At the PBEsol ΔSCF on r2SCAN+rVV10 geometries level, an F atom (bonded to Mo; F-Mo 1.84 Å; one of 2 alike) of intact adsorbed MoF6 on (001)-oriented monoclinic HfO$_2$ after surface hydroxylation (7.6 × 10¹⁴ OH/cm² in bridging sites) (at a coverage of 0.95/nm²) (remark: its lab check passed, but had no case like this; at best metastable, as a reacted form is lower; less sure, as electrons probably drifted into a level that the hole pulls down) shows a F 1s binding energy (referenced to the vacuum level of the adsorbate-free surface, calibrated to one measured line) of 690.17 eV.